Computed values

NiAu2InBi [P3m1] by r²SCAN+rVV10 -> E_f 0.08 eV atom⁻¹
CdMg4S3Te2 [Imm2] by LDA (remark: doubtful: it includes the strain energy of another functional's geometry) -> E_f -1.07 eV atom⁻¹
MgLa₂MoO₆ [R3̄] by LAK (remark: doubtful: it includes the strain energy of another functional's geometry) -> E_f -3.20 eV atom⁻¹
Co₃Cu₃Sn₂ [Pm] by BEEF-vdW (remark: doubtful: it includes the strain energy of another functional's geometry) -> E_f 0.12 eV atom⁻¹
Hf2PtSi2 [Immm] by PBEsol -> E_f -1.02 eV atom⁻¹
ReNb₂WSe₈ [Pmm2] by r²SCAN+D3(BJ) -> E_f -0.78 eV atom⁻¹
K₂CaH₄ [I4/mmm] by PET-MAD-S 1.6+D3(BJ) (machine-learned potential) -> E_f -0.43 eV atom⁻¹
C₄H₉P₇ [P2₁/m] by SevenNet-0 (machine-learned potential) (remark: doubtful: it includes the strain energy of another functional's geometry) -> E_f 0.14 eV atom⁻¹
CoIr₂In₃ [P3̄m1] by HSE06 (remark: doubtful: it includes the strain energy of another functional's geometry) -> E_f -0.21 eV atom⁻¹
Sr₂Mg₂SiGe [Pmc2₁] by PBEsol+D3(BJ) (remark: doubtful: it includes the strain energy of another functional's geometry) -> E_f -0.59 eV atom⁻¹
TaAlGe [I4mm] by PBEsol -> E_f -0.14 eV atom⁻¹
Cs₂RbInF₆ [Fm3̄m] by HSE06 -> E_f -2.84 eV atom⁻¹